GGA-PBEsol gives tetragonal Al3Ru2 (space group I4/mmm, No. 139) an intraband plasma frequency ωp (isotropic average) of 4.311 eV, an intraband plasma frequency ωp (E ∥ ab) of 4.844 eV, a c-axis unscreened plasma energy of 2.970 eV, a product of resistivity and electron mean free path, averaged over directions of 16.75 10⁻¹⁶ Ω m², a resistivity–mean free path product in the basal plane of 13.61 10⁻¹⁶ Ω m² and a ρλ along the c-axis of 31.04 10⁻¹⁶ Ω m².
Experimentally, unstrained CdTe (F-43m) has a band gap of 1.56 eV (bulk). GW (G0W0 from PBEsol) gives zinc-blende CdTe (space group F-43m) (-1% biaxial strain in the (001) plane) a calculated minimum direct band gap of 1.332 eV.